DFT results

formula & symmetry & theory & result \\
\hline
CrB-type tantalum monoboride & - & AM05 & density of electronic states g(E) within roughly 0.2 eV on either side of the Fermi level 0.214 states/eV per atom; avg. Fermi velocity v$_{F}$ 6.532 10⁵ m/s \\
Sr3RuO6 & R-3 & r²SCAN & volume per atom 15.8 Å^3/atom \\
octafluoronaphthalene (C$_{10}$F$_{8}$) & - & HSE03+SOC & theoretical smallest direct gap 3.841 eV \\
NiCuIn$_{2}$Bi$_{4}$ & P3m1 & PBEsol & volume per atom 25.0 Å^3/atom \\